Calculated properties

According to MACE-MPA-0 (machine-learned potential), LaRuBN (P4/nmm, no. 129) has a shear modulus (Hill average) of 40.85 GPa, a Young's modulus (Hill average) of 110.0 GPa, an elastic constant C11 of 172.8 GPa, an elastic constant C12 of 114.6 GPa, an elastic constant C13 of 83.08 GPa and an elastic constant C33 of 171.6 GPa. According to r2SCAN meta-GGA, Cs2RbRhF6 (R-3, no. 148) (strained +0.75% in shear between [11-20] and [0001]) (remark: doubtful: this method may have relaxed the cell to another structure than the given one) has a lowest optical phonon at the zone centre (negative if imaginary) of 27.99 cm⁻¹ and a mean electronic relative permittivity of 2.410. According to DFT (PBEsol), ordered Sc0.6In0.4N (R-3m, no. 166) has a hole mass (harmonic mean over directions) of 0.403 m_e, a shear modulus (Hill average) of 118.8 GPa, a Young's modulus (Hill average) of 297.3 GPa, an elastic constant C11 of 395.5 GPa and an elastic constant C12 of 113.2 GPa. According to r2SCAN meta-GGA, double perovskite Ba2ScTaO6 has an energy of formation of -3.50 eV/atom. At the DFT (PBEsol) level, LaRuAsO (P4/nmm, no. 129) shows a lowest optical phonon at the zone centre (negative if imaginary) of 63.15 cm⁻¹. At the DFT (PBEsol) level, Ti3InN (Pm-3m, no. 221) (uniaxial strain ∥ [001]: +1.5%) (remark: without LO-TO splitting) shows a top optical phonon of 616 cm-1. At the DFT (PBEsol) level, CaMgTl2BrCl5 (P1, no. 1) (pressure: 3 GPa) shows a static permittivity of 13.6. At the BEEF-vdW level, KAsS2 (P-3m1, no. 164) shows a lowest optical phonon at the zone centre (negative if imaginary) of -76.25 cm⁻¹. According to PBEsol+SOC, Pd2B (Pnnm) (+2% uniaxial strain along [001]) has a density of states within about 0.2 eV of the Fermi level of 0.284 states/eV per atom. At the vdW-DF-cx level, GaI2 (C2/m) shows a calculated band gap of 1.19 eV. At the DFT (PBEsol) level, In4GeBi2S (I-42m, no. 121) (in the In4GeSb2S lattice) shows a lowest optical phonon at the zone centre (negative if imaginary) of 17.02 cm⁻¹. According to r2SCAN meta-GGA, ordered Mn2FeGe0.5Si0.5 (P-4m2, no. 115) (pressure: 4 GPa) (remark: doubtful) has a change in volume of -3.089 %.